Ta(CH3)2 on Si-terminated TaSi2(10-12)
functional: rev-vdW-DF2
shortest bond from adsorbate Ta to surface Si: 2.59 Å
shortest bond from adsorbate Ta to surface Ta: 3.01 Å
shortest bond from adsorbate C to surface Ta: 2.62 Å
shortest bond from adsorbate H to surface Ta: 2.23 Å
longest Ta-C bond length within the adsorbate: 2.24 Å
longest C-H bond length within the adsorbate: 1.13 Å